Task: estimate the r2SCAN+rVV10 result for NaMnSe2 (sodium manganese selenide) [#6].
Answer: largest local moment 4.06 Bohr magnetons and saturation magnetic polarisation J_s 0.00 T

Task: estimate the r2SCAN+rVV10 result for Cs2NaUBr6 (cesium sodium uranium bromide) [#225].
Answer: theoretical density 4.49 g/cm³ and cohesive energy E_c 3.67 eV atom⁻¹

Task: estimate the DFT-PBE result for TlNiF3 (thallium nickel fluoride) [#194].
Answer: theoretical density 6.32 g/cm³, ΔE vs. competing phases 20 meV atom⁻¹ and cohesive energy E_c 3.77 eV atom⁻¹

Task: estimate the r2SCAN+rVV10 result for Al2Rb2Sb2O7 [#164].
Answer: net magnetic moment μ 0.0 μ_B/atom

Task: estimate the DFT-r2SCAN result for Na2MgSi [P4/nmm].
Answer: net magnetic moment μ 0.0 μ_B/atom

Q: What does DFT-r2SCAN give for MnNiGe [P4/nmm]?
A: The net magnetic moment μ is 1.1 μ_B/atom.

Q: What does DFT-r2SCAN give for the Sr-Ir-Be compound SrIr3Be2 [#191]?
A: The atomic volume is 15 A^3/atom.

Task: estimate the DFT-r2SCAN result for AgTiF6 (silver titanium fluoride) [#14].
Answer: largest local moment 0.46 Bohr magnetons, saturation magnetic polarisation J_s 0.00 T, magnitude of the spin polarization at the Fermi level 0.0 % and energy of the lowest non-ferromagnetic order relative to the ferromagnetic state -55 meV per magnetic atom

Task: estimate the DFT-r2SCAN result for LZC [#162].
Answer: computed bandgap 3.6 eV

Q: What does DFT-r2SCAN give for U3BC2 [#12]?
A: The largest local moment is 1.42 Bohr magnetons, the saturation magnetic polarisation J_s is 0.00 T, the magnitude of the spin polarization at the Fermi level is 0.0 % and the energy of the lowest non-ferromagnetic order relative to the ferromagnetic state is -44 meV per magnetic atom.

Task: estimate the DFT-HSE06 result for BaPtAs (barium platinum arsenide) [#198].
Answer: computed bandgap 0.0 eV

Q: What does DFT-HSE06 give for Ca2ZrN2 (calcium zirconium nitride) [#166]?
A: The computed bandgap is 0.0 eV.

Q: What does DFT-r2SCAN give for FeCoNiSi (iron cobalt nickel silicide) [#216]?
A: The E_form is -0.3 eV atom⁻¹.

Q: What does DFT-HSE06 give for RbSrBr3 (rubidium strontium bromide) [#62]?
A: The computed direct gap E_g^dir is 5.73 eV.

Q: What does DFT-r2SCAN give for AgSe2 (silver selenide) [#58]?
A: The theoretical density is 6.25 g/cm³, the cohesive energy E_c is 2.73 eV atom⁻¹ and the electronic DOS g(E_F) is 0.444 per eV per atom.

Q: What does DFT-HSE06 give for CuZn2AlPo4 [I-42m]?
A: The computed direct gap E_g^dir is 0.58 eV.